Calculated properties

Hf5Ge3 (space group P63/mcm), dilute Ga solute | r2SCAN (remark: it replaces Ge; with a chemical potential of -1.13 eV for the replaced atom) | solution energy relative to the elemental solute -0.69 eV
HgCd2S3 (space group Cc), S on Cd's site, site 4a at 0.0 0.25 0.5, in the growth that favours it most | r2SCAN+rVV10 with HSE06 band edges (remark: further charges may be stable) | defect formation enthalpy with the Fermi energy at midgap 1.93 eV
Br3 Li6 N1 (space group Ibca), point defect V_N, site 8b at 0.25 0.25 0.25 | HSE06 | (+3/+1) charge transition level above the VBM 1.08 eV | (+3/+1) charge transition level below the CBM 2.41 eV
In1 O3 Sc1 (space group R-3), point defect Sc_i, in the growth that favours it most | r2SCAN with HSE06 band edges (remark: further charges may be stable) | defect formation enthalpy with the Fermi energy at midgap 1.59 eV
MnAlGe (space group Pnma), (001) surface, ending in Al over Ge | r2SCAN | average surface stress (f_xx + f_yy)/2 (positive in tension) 1.0 N/m
V7S12 (space group C2/m), (001) surface, ending in 3 S over 3 V, 3 S and V | r2SCAN+rVV10 | outward shift δz of outer S atoms with respect to mid-slab 0.01 Å
D019 Ti3Ga (0001) surface, outermost layer Ti3Ga, subsurface Ti3Ga | r2SCAN | average surface stress (f_xx + f_yy)/2 (positive in tension) 1.4 N/m
Y(BH4)3 (yttrium tetrahydroborate) (space group Fm-3c), point defect Si_B, in equilibrium with the phases into which the crystal would decompose | r2SCAN with HSE06 band edges | charge-state +1 formation energy (E_F at the VB maximum) -1.82 eV | charge-state 0 formation energy (E_F at the VB maximum) 2.89 eV | charge-state -1 formation energy (E_F at the VB maximum) 7.97 eV